When Cd4HgSeTe4 [Imm2] is calculated with LAK, the calculated band gap Eg is 0.8 eV. When a (100) slab of intermetallic CaCuSn [P4/nmm] (11.1 Å thick) is calculated with GGA-PBEsol, the surface energy σ is 0.9 J/m². We ran HSE06 hybrid DFT on Ta2NbWC2 (tantalum niobium tungsten carbide) [P3m1] and found that its electronic density of states near the Fermi level (within about 0.2 eV) is 0.263 states/eV per atom. When the (11-20) surface of Sr2Ca4La [P3m1] (3.9 Å film) is calculated with HSE06 hybrid DFT, the electronic density of states near the Fermi level (within about 0.2 eV) is 1.393 states/eV per atom. When the (110) surface of Ni3Cu [P4/mmm] (8.7 Å film) is calculated with DFT-LDA, the electronic density of states near the Fermi level (within about 0.2 eV) is 1.649 states/eV per atom, the DOS spin polarization near EF is -71.67 % and the highest spin moment of any atom is 0.685 μ_B. When ZnAlInSiN4 [I-4] is calculated with HSE06 hybrid DFT, the cell volume per atom is 11 Å^3/atom. We ran optB88-vdW on a neutral Sr-site vacancy (V_{Sr}) (3-fold site) in intermetallic Sr5Pd2Ag [Fmmm] (32-atom cell, μi = μi(pure element)) (remark: doubtful: it includes the strain energy of another functional's geometry) and found that its formation enthalpy is 1.5 eV. When a neutral Ba-site vacancy (V_{Ba}) (next to 1 Ag and 2 Rh) in intermetallic Ba8Rh3Ag [R-3m] (24-atom cell, μi = μi(pure element)) is calculated with optB88-vdW (remark: doubtful: it includes the strain energy of another functional's geometry), the formation enthalpy is 1.6 eV. We ran GGA-PBEsol on intermetallic CaCuBi [P4/nmm] and found that its lattice parameter a is 4.526 angstrom, its c is 6.917 angstrom, its theoretical density is 7.326 g/cm^3, its nearest-neighbor distance averaged over all atoms is 2.866 angstrom and its minimum nearest-neighbour distance is 2.781 angstrom. We ran BEEF-vdW on Pd substituting for Ru in La2RuNi3Si4 [P-4m2] (1 in 4) (remark: doubtful: it includes the strain energy of another functional's geometry) and found that its substitution energy is 0.1 eV. We ran PET-OMat-S (machine-learned potential) on intermetallic Ni2ZnAl2 [P-3m1] and found that its lowest optical phonon frequency at Γ (imaginary shown as negative) is 125.5 cm^-1. We ran SevenNet-l3i5 (machine-learned potential) on intermetallic Ca3Ir4Sn4 [I-43m] and found that its ΔHf is -0.5 eV/atom. We ran r2SCAN meta-GGA on a neutral La-on-Mg antisite defect (La_{Mg}) (next to 1 Au, 5 La, 4 Mg and 2 Pd) in intermetallic Mg4La2PdAu [Amm2] (simulation box of 32 atoms) and found that its electronic density of states near the Fermi level (within about 0.4 eV) is 0.623 states/eV per atom. We ran r2SCAN meta-GGA on a (100) slab of intermetallic Mg3La2Co2 [C2/m] (5.0 Å thick) and found that its electronic density of states near the Fermi level (within about 0.2 eV) is 0.695 states/eV per atom, its DOS spin polarization near EF is -8.29 % and its highest spin moment of any atom is 1.290 μ_B. We ran vdW-DF2 on K2LiGaAs2 (potassium lithium gallium arsenide) [Cmce] (remark: doubtful: it includes the strain energy of another functional's geometry) and found that its ΔHf is -0.6 eV/atom. When SrFeRuO6 (strontium iron ruthenium oxide) [P312] is calculated with r²SCAN+rVV10 (remark: doubtful: the gap is so narrow that the bands may be inverted), the me* is 3.51 m_0. We ran HSE06+D3(BJ) on a neutral Te-site vacancy (V_{Te}) (6-fold site) in Te2Se [R3m] (48-site supercell, μ_Te at the Te-rich limit) (remark: doubtful: it includes the strain energy of another functional's geometry) and found that its formation enthalpy is 0.9 eV. We ran r²SCAN0 on KTlHgSnTe4 [I222] and found that its cell volume per atom is 34 Å^3/atom. When a film, in (100) orientation, of Na3CrO4 (sodium chromium oxide) (about 10 Å thick, orientation given in the ordered crystal's axes, with selenium in place of the outermost oxygen) is calculated with r2SCAN meta-GGA, the ionization energy is 5.1 eV. When intermetallic Y2Ag2Sn [P4/mbm] is calculated with GGA-PBEsol, the electronic density of states near the Fermi level (within about 0.2 eV) is 0.561 states/eV per atom, the G_VRH is 35.38 GPa, the Hill-averaged Young's modulus is 92.31 GPa, the single-crystal elastic constant C11 is 119.7 GPa, the single-crystal elastic constant C12 is 63.71 GPa and the single-crystal elastic constant C13 is 59.72 GPa. We ran HSE06 hybrid DFT on a (110) slab of PbSn2S2Se [Cmc2_1] (11.3 Å thick) (remark: doubtful: the cell's symmetry or starting geometry may have kept it from a lower structure) and found that its ionization energy is 5.1 eV. We ran r2SCAN meta-GGA on a (100) slab of AgCuAl2S4 (silver copper aluminum sulfide) [I-42m] (8.0 Å thick) and found that its nearest-neighbor distance averaged over all atoms is 2.227 angstrom, its film thickness measured between the outermost atomic centers is 8.320 angstrom and its minimum nearest-neighbour distance is 2.076 angstrom. We ran r²SCAN+SOC on a neutral Se-site vacancy (V_{Se}) (site 2 of 5) in a sheet of NbMo4SSe9 (30-atom cell, μi = μi(pure element)) (remark: doubtful: it includes the strain energy of another functional's geometry) and found that its formation enthalpy is 2.8 eV. When intermetallic Pd2Au8Ag [C2/m] is calculated with HISS, the calculated band gap Eg is 0.0 eV. We ran HSE06 hybrid DFT on an As substitutional on O (As_{O}) (site 2 of 6) in Sc3ZrO6 (scandium zirconium oxide) [P2_1/m] (on 1 of 24 sublattice sites) and found that its electronic density of states near the Fermi level (within about 0.4 eV) is 0.063 states/eV per atom. We ran DFT-LDA on a P substitutional on Se (P_{Se}) (site 2 of 2) in W3ReS4Se4 [Pmm2] (on 1 of 8 sublattice sites) and found that its electronic density of states near the Fermi level (within about 0.4 eV) is 0.316 states/eV per atom, its net spin magnetic moment per cell is 0.002 μ_B and its highest spin moment of any atom is 0.001 μ_B. We ran GGA-PBEsol on Zn4PS2Cl [I4/mmm] and found that its ΔHf is -0.4 eV/atom. When a sheet of MnSn2O2Cl2 is calculated with GGA-PBEsol, the ionization energy is 4.6 eV. When the (100) surface of Co3Pd [I4/mmm] (7.2 Å film) is calculated with MACE-MPA-0 (machine-learned potential), the surface energy σ is 2.1 J/m². When a (010) slab of intermetallic LaNi2Zn5 [Immm] (3.6 Å thick) is calculated with BLYP, the vacuum work function is 2.5 eV. We ran r2SCAN meta-GGA on a (001) slab of Nb3Al2C (niobium aluminum carbide) [P4_132] (7.1 Å thick) and found that its vacuum work function is 3.9 eV. When In8Se5S3 [Cm] is calculated with r²SCAN+D3(BJ), the me* is 0.14 m_0.